Task: estimate the r2SCAN+D3(BJ) result for SrCa4S5 (010) in C2/m, #12 (d_slab = 8.1 Å).
Answer: calculated direct gap E_g,dir 2.813 eV

Task: estimate the PET-OMAD-S (machine-learned potential) result for Ge substituting for Si (5-fold site) in Ca2Pd4SnSi3 in P-4m2 (1 in 12).
Answer: substitutional energy 0.24 eV

Q: What does r2SCAN+D3(BJ)-ATM+SOC give for BaYPt2P2 (11-20) in P-3m1, #164 (d_slab = 6.2 Å)?
A: The electronic density of states near the Fermi level (within about 0.2 eV) is 0.763 states/eV per atom.

Q: What does r2SCAN give for MgCd2Se3 (010) in Imm2, #44 (d_slab = 6.4 Å)?
A: The specific surface energy is 0.41 J m-2.

Q: What does r2SCAN+D3(BJ) give for CsCuF3 (101) in P4/mbm, #127 (d_slab = 8.4 Å)?
A: The largest local magnetic moment (spin contribution) is 0.770 μB.

Task: estimate the PBEsol result for W_Ta in TaPdCu4 in F-43m, #216 (sublattice concentration 1/4) (remark: doubtful: the average over energy may be far from the value at the Fermi level itself, and can even change the other way).
Answer: electronic density of states near the Fermi level (within about 0.4 eV) 0.489 states/eV per atom

Q: What does HISS give for V_F[0] (site 1 of 6) in a sheet of CaSb2F12 (30 atoms per supercell) (remark: doubtful)?
A: The electron affinity χ is 6.52 eV.

Task: estimate the MS0 result for V2Ir3Zn in P4/mmm.
Answer: electronic density of states near the Fermi level (within about 0.4 eV) 0.802 states/eV per atom

Q: What does r2SCAN give for Sc4Zn6SiGe in Fmm2, #42?
A: The E_form is -0.52 eV per atom.

Task: estimate the r2SCAN result for Mg2Zr2PdPt3 in Imm2, #44.
Answer: ρ 10.74 g/cm^3, average nearest-neighbor distance 2.692 Å, a-axis length 4.368 Å, unit cell dimension b 17.29 Å, c-axis lattice parameter 7.558 Å and Pd–neighbour distance averaged over the 11 closest atoms 2.825 Å

Task: estimate the r2SCAN result for La4Se3SO4 in Cm, #8 (remark: doubtful).
Answer: directionally averaged hole effective mass (harmonic mean) 0.641 m_e

Task: estimate the HSE06 result for Ge substituting for As (9-fold site) in YRu6As4 in P-6m2 (1 in 12).
Answer: electronic density of states near the Fermi level (within about 0.4 eV) 0.359 states/eV per atom

Q: What does optB88-vdW give for a sheet of HfZrS2Te2 in P2/m (1 layer) (remark: doubtful: it includes the strain energy of another functional's geometry)?
A: The E_form is -1.26 eV per atom.

Q: What does PBEsol+DMFT give for a film, in (100) orientation, of FeIrB (slab thickness of about 8 Å, surface indexed in the ordered cell)?
A: The calculated E_g is 0.00 eV.

Task: estimate the r2SCAN+D4+SOC result for InGa2P2Sb in Cm, #8 (remark: doubtful: it includes the strain energy of another functional's geometry).
Answer: E_form -0.34 eV per atom

Q: What does PBEsol give for Y2Fe3Al in P63/mmc?
A: The E_form is -0.18 eV per atom.

Q: What does PBEsol+DMFT give for MnGaAl in Amm2, #38?
A: The highest long-lived on-site d-electron moment in the paramagnetic (PM) phase is 1.178 μB and the largest unscreened (instantaneous) d-shell local moment is 2.212 μB.

Task: estimate the TASK result for a film, in (100) orientation, of BeZn2Te3 (t_film ≈ 8 Å, surface ∥ parent {110}_cubic, outermost Te → Se).
Answer: ionization potential 5.66 eV

Task: estimate the r2SCAN+SOC result for YPt2GaGe (100) in P4/nmm, #129 (d_slab = 8.3 Å) (remark: doubtful: it includes the strain energy of another functional's geometry).
Answer: specific surface energy 1.27 J m-2

Q: What does PBEsol give for Hf3Si (100) in I4/mmm, #139 (d_slab = 6.2 Å)?
A: The work function φ is 3.99 eV.

Q: What does PBEsol give for indium(III) telluride (10-11) in R-3c, #167 (d_slab = 12.2 Å)?
A: The ionization potential is 4.93 eV.

Task: estimate the r2SCAN result for Al_Pd in Fr2PdF4 in P4/mmm, #123 (sublattice concentration 1/4) (remark: doubtful: the cell's symmetry or starting geometry may have kept it from a lower structure).
Answer: a-axis length 6.760 Å, c-axis lattice parameter 4.035 Å, mean dopant–neighbour distance over the 4 closest atoms 1.724 Å and ΔV_atom/V_atom 0.583 %

Q: What does r2SCAN give for V_Zn[0] (site 1 of 2) in Mg3Zn4O7 in C2/m, #12 (42 atoms per supercell)?
A: The total spin magnetic moment of the cell is 2 μB and the largest local magnetic moment (spin contribution) is 0.197 μB.

Task: estimate the HSE06 result for Pt_Ga[0] (8-fold site) in La2ScPt4Ga3 in P-4m2, #115 (30 atoms per supercell).
Answer: electronic density of states near the Fermi level (within about 0.4 eV) 0.536 states/eV per atom

Q: What does r2SCAN+rVV10 give for VCo4Al5 in P4/mmm, #123?
A: The electronic density of states near the Fermi level (within about 0.2 eV) is 0.410 states/eV per atom.

Q: What does LAK give for Zn2Sn2SiGeO10 in C2, #5?
A: The electron effective mass is 0.32 m_e.

Task: estimate the HSE06 result for Hf_Al[0] (next to 8 Al and 4 Hf) in HfCr2Al5 in C2/m, #12 (32 atoms per supercell).
Answer: electronic density of states near the Fermi level (within about 0.4 eV) 0.412 states/eV per atom

Q: What does SOGGA11 give for Bi_Cu in CuBS2 in I-42d, #122 (sublattice concentration 1/8)?
A: The largest local magnetic moment (spin contribution) is 0.000 μB.

Q: What does PET-OMat-S (machine-learned potential) give for Mg2Rh2Si (100) in P4/mbm, #127 (d_slab = 6.1 Å)?
A: The specific surface energy is 1.74 J m-2.

Task: estimate the r2SCAN result for RbScO2 (110) in I-42d, #122 (d_slab = 8.4 Å).
Answer: calculated direct gap E_g,dir 3.196 eV

Task: estimate the MACE-MPA-0 (machine-learned potential) result for Ti2TaMo2 in R-3m, #166.
Answer: E_form -0.14 eV per atom

Q: What does r2SCAN give for Hf2Ni4ZnIn (10-10) in P-3m1, #164 (d_slab = 10.8 Å)?
A: The electronic density of states near the Fermi level (within about 0.2 eV) is 0.530 states/eV per atom.